First-principles data

With HSE06-D3(BJ)//r2SCAN+rVV10, we obtain for the reaction O-H* + MoCl5 → O-MoCl4* + HCl at a full inhibitor layer of tris(dimethylamino)(methyl)silane (bound by SiMe(NMe2)3 + H* → SiC5H15N2* + C2H7N; 1.4 per nm²) on a-SiO2 (4.1 OH/nm²) (1.45 nm² cell) (remark: not checked against measurements; from a constrained structure, not a true saddle; one patch of a glass that a learned potential made; the slab has a lower form) a saddle-point energy relative to the isolated reactants of -0.11 eV and a shift of the transition-state energy by the inhibitor, inhibited less uninhibited surface, each at its best site of 0.40 eV.
With rev-vdW-DF2//r2SCAN+rVV10, we obtain for the reaction O-H* + MoO2Cl2 → O-MoO2Cl* + HCl at a full inhibitor layer of bis(dimethylamino)dimethylsilane (bound by SiMe2(NMe2)2 + H* → SiC4H12N* + C2H7N; 2.0 per nm²), less one molecule per cell, on β-Si3N4(0001) with surface group densities of 6.0 nm⁻² (OH) and 6.0 nm⁻² (NH) (1.50 nm² cell) (remark: not checked against measurements; the slab has a lower form) a saddle-point energy relative to the isolated reactants of 0.26 eV, an activation energy from the adsorbed state of 1.01 eV, an energy change of reaction from isolated reactants to adsorbed products of -0.49 eV and a net reaction energy with reactants and products at infinite separation of 0.00 eV.